First-principles data

Crystal; Symmetry; Case; Method; Remark; Result
sphalerite zinc telluride; -; Sn atom occupying a Zn lattice site (Sn_Zn), N↑ − N↓ equivalent to 1 μB at q = +1 and 0 μB at q = 0; DD-r2SCAN; such values missed their lab check; "relaxation energy (charge +1, from the geometry of charge 0) 0.26 eV; Huang Rhys factor (charge +1, from the geometry of charge 0) 19; effective phonon energy (charge +1, along the +1/0 configuration coordinate) 13 meV; relaxation energy (charge 0, from the geometry of charge +1) 0.28 eV; Huang Rhys factor (charge 0, from the geometry of charge +1) 20; effective phonon energy (charge 0, along the +1/0 configuration coordinate) 13 meV"
polar orthorhombic Hf0.5Zr0.5O2 (space group 29) with cation-site Y at 12.5% and compensating O vacancies on 3.12% of the O sublattice; -; polar-phase (001) in-plane lattice, ε∥ = 0%, this phase in its lowest-energy epitaxial orientation, single quasirandom Hf14Zr14Y4O62 supercell; PBEsol; not checked against measurements; energy relative to the polar Pca21 film 0.0 meV per formula unit
F diffusion toward the bulk at the W(100) surface; -; F coverage 1.2 atoms/nm², from the most stable surface site to the most stable subsurface site up to 2.15 Å deep; BEEF-vdW + harmonic transition-state theory on rescaled rev-vdW-DF2 geometries and vibrations; not checked against measurements; "log10 of the rate constant in s⁻¹ (200 °C) -63.9; log10 of the rate constant in s⁻¹ (300 °C) -50.7; log10 of the rate constant in s⁻¹ (400 °C) -41.4"
the reaction Rh(C2H4)2(acac)* → Rh(CH3C(O)CHC(CH2)O)(C2H4)2* + H* on Rh(211) precovered with 7.9 O per nm²; -; 1.78 nm² cell, acac: acetylacetonate; harmonic transition-state theory on r2SCAN+rVV10//rev-vdW-DF2; "the same calculation in rev-vdW-DF2 missed its lab check on clean surfaces' barriers; the surface itself rearranges; the slab's lower magnetic state isn't used; may be too fast, as any rise to the separated fragments isn't counted"; "log10 of the forward rate constant in s⁻¹ (200 °C) -1.7; log10 of the forward rate constant in s⁻¹ (300 °C) 0.7; log10 of the forward rate constant in s⁻¹ (400 °C) 2.5"
monolayer of SnTe isostructural with SnS; -; at -2% biaxial strain, in a form that is relaxed from a start with the two planes slid opposite ways, and the metals close together between the chalcogens, on the polar form's lattice; PBEsol; "not checked against measurements; it has no polar well"; energy relative to the polar form 208.20 meV per 4-atom cell
a-HfAl2O5; -; reaction Al-O + H2 → Al-H + H-O of one molecule with one Al-O bond, at one typical 1.79 Å bond of the attacked AlO4 unit, leaving O shared by 1 Al and 2 Hf, its other bonds at 120° and 128° to this one; r2SCAN+rVV10; "not checked against measurements; a learned potential made the glass; the search is unsure in glasses with a metal"; energy of the molecule beside the bond before it reacts (relative to the free gas and the empty glass) 0.22 eV
PCH3* → CH3* + P* on Al/Cu-terminated η2-CuAl(001) (axes b < c < a); -; -; optB88-vdW//rev-vdW-DF2; the same calculation in rev-vdW-DF2 missed its lab check; activation barrier from the adsorbed reactant 1.11 eV
CH2OH on Ru(10-15) + 1.2 chd/nm² precoverage; -; 1.69 nm² cell, chd: 1,3-cyclohexadiene; rev-vdW-DF2; "this method missed its lab check on clean surfaces; the clean surface's cell may differ in width"; change in adsorption energy from the clean surface (positive if weaker) 0.34 eV
reaction Ru(Me-amd)2(CO)2* → Ru(Me-amd)(CO)2* + Me-amd* on Al-terminated RuAl(100) precovered with 1.9 Me-amd per nm²; -; 1.61 nm² cell, Me-amd: N,N'-dimethylacetamidinate; RPBE//rev-vdW-DF2; "any barrier to entering the layer is left out; DFT didn't follow the whole path"; energy of the transition state relative to the gas-phase reactant 1.85 eV
monoclinic HfO₂; P2₁/c; technetium substitutional on hafnium, charge -2, spin 1/2, about C1 symmetry, nucleus: O with 3 Hf at 2.08 to 2.12 Å, 2.66 Å from the atom with the most spin; PBEsol on HSE06 geometries; -; "isotropic ¹⁷O hyperfine coupling a -33.4 MHz; axial ¹⁷O hyperfine coupling b (A∥ = a + 2b) -6.69 MHz; quadrupole coupling eQVzz/h of ¹⁷O 1.04 MHz; net spin on the atom (in its Voronoi cell) 0.050 electrons"
a-In–Ga–Zn–O with cation ratio In:Ga:Zn = 2:1:2; -; "O atom (bonded to 2 In and 1 Ga; 2.90 Å from the defect) at interstitial H (charge -1; as a hydroxyl; nearest metals Zn at 2.4 Å, Zn at 2.5 Å, In at 2.7 Å, In at 2.9 Å and In at 3.0 Å)"; LAK on r2SCAN geometries; "such values missed their lab check; a learned potential made the glass; it may ionize in a larger cell; metals trap two of the electrons, and in HSE06 such forms are almost never as stable as charge +1; includes a lasting rearrangement of the glass"; quadrupole coupling C_Q of ¹⁷O 5.54 MHz
amorphous InGaZnO4; -; "O atom (bonded to 2 In, 1 Ga and 1 Zn; 3.03 Å from the defect) at an O vacancy (charge +2; the missing O was bonded to 2 Ga and 1 Zn; nearest metals Zn at 2.1 Å, Ga at 2.4 Å, Zn at 2.9 Å, Ga at 2.9 Å and In at 3.1 Å)"; LAK on r2SCAN geometries; "such values missed their lab check; a learned potential made the glass"; quadrupole coupling C_Q of ¹⁷O -2.55 MHz
monoclinic zirconia; -; Zn atom occupying a Zr lattice site (Zn_Zr), N↑ − N↓ equivalent to 0 μB at q = 0 and 1 μB at q = -1; HISS; "one charge is never the lowest (negative U); one vibration describes it poorly; from an extrapolated curve; such values missed their lab check"; "Huang Rhys factor (charge 0, from the geometry of charge -1) 45; Huang Rhys factor (charge -1, from the geometry of charge 0) 150"
reaction MoH2Cp2* → MoH2(cyclo[CCHCHCHCH])(Cp)* + H* on Mo(110) precovered with 11.4 O per nm²; -; surface cell area 1.75 nm²; harmonic transition-state theory on optB88-vdW//rev-vdW-DF2; "the same calculation in rev-vdW-DF2 missed its lab check on clean surfaces' barriers; an adsorbate's ring lies on the surface, and has nearly left its metal; the layer has a lower arrangement that the search missed; the barrier may be far too high, as the path may not begin at the reactant's lowest pose; may be too fast, as any rise to the separated fragments isn't counted"; "log10 of the forward rate constant in s⁻¹ (200 °C) 3.4; log10 of the forward rate constant in s⁻¹ (300 °C) 5.1; log10 of the forward rate constant in s⁻¹ (400 °C) 6.3"
cubic BAs; F-43m; Ge on B's site, in its lowest form at each charge; HSE06; not checked against measurements; isotropic principal value of the elastic dipole (positive if it expands the crystal) (charge +1, Fermi level at the valence band top) 14.7 eV
cubic gallium arsenide; -; vacancy–Sn defect pair (Va_Ga–Sn_Ga), charge -1, spin 1/2, about C1 symmetry, nucleus: As with 3 Ga at 2.42 to 2.45 Å, 3.65 Å from the atom with the most spin; r2SCAN on HSE06 geometries; "probably depends on the cell's size; sensitive to the k-mesh"; "quadrupole coupling eQVzz/h of ⁷⁵As -47.3 MHz; net spin on the atom (in its Voronoi cell) 0.057 electrons"